First-principles data

At the PET-OMAD-S (machine-learned potential) level, pyrochlore lanthanum stannate (uniaxial strain ε = -3% along [001]) shows a strain energy of 8.084 meV atom⁻¹ and a stress along the uniaxial loading direction (positive for tension) of -5.320 GPa.